First-principles data

crystal & symmetry & case & theory & remark & result \\
\hline
Mn$_{5}$S$_{6}$ & P$\bar{3}$1c & - & PBEsol+DMFT & not the ground state & long-time d-shell moment in the paramagnet (maximum over sites) 2.786 μ_B; largest equal-time local magnetic moment of any d shell 3.147 μ_B \\
TaPd$_{2}$Au & I4/mmm & - & LDA & - & volume per atom 15.2 Å³ per atom \\
vanadium digermanide (VGe$_{2}$) & I4/mmm & - & HSE06 & - & compression modulus 155 GPa \\
CsPbH & P2$_{1}$/m & - & PET-MAD-S 1.6 (machine-learned potential) & - & volume per atom 35.9 Å³ per atom \\
Ni2CoAl3 & P4/mmm & - & PET-OMat-S (machine-learned potential) & - & volume per atom 11.9 Å³ per atom \\
TiVGe$_{2}$Si$_{2}$ & F222 & - & PBEsol & - & θ$_{D}$ from elastic constants 603.5 K \\
ordered In$_{0.625}$Ga$_{0.375}$Te & Pm & +1% biaxial strain in the (001) plane & PBEsol & - & longest Te bond length in the first coordination shell 3.475 Å; out-of-plane strain normal to (001) -0.277 % \\
TiGe & Cmmm & - & HSE06 & - & DOS near E$_{F}$ (about ±0.2 eV) 0.325 states/eV per atom; average Fermi velocity 4.859 10⁵ m/s \\
SrMnInP & P4/nmm & - & PBEsol+DMFT & - & long-time d-shell moment in the paramagnet (maximum over sites) 3.685 μ_B; largest equal-time local magnetic moment of any d shell 3.814 μ_B \\
ordered Cd$_{0.5}$Mg$_{0.5}$Se & P3m1 & - & LDA & - & ΔE$_{f}$ -0.86 eV per atom \\
V6AlSn & Pm-3 & - & HSE06 & - & magnetic moment per atom 0.36 Bohr magnetons per atom \\
PtCo$_{3}$Al$_{4}$ & P4/mmm & - & PET-OMat-S (machine-learned potential) & - & volume per atom 12.4 Å³ per atom \\
RuSn$_{4}$ & P3$_{1}$21 & - & optB88-vdW & doubtful: it includes the strain energy of another functional's geometry & ΔE$_{f}$ -0.03 eV per atom \\
Ag3CuBr8 & R-3m & - & r2SCAN & - & R(589 nm) 34.68 %; refractive index at 589 nm 0.956; imaginary refractive index (589 nm) 1.425; refractive index at 193 nm 2.148; imaginary refractive index (193 nm) 0.656 \\
Y$_{2}$MnZrS$_{6}$ & R3 & - & TM & - & electron effective mass m* 1.47 m_0 \\
AgZnIn$_{2}$ & R$\bar{3}$m & -2.4% biaxial strain in the (0001) plane & HSE06 & - & theoretical band-gap energy 0.00 eV \\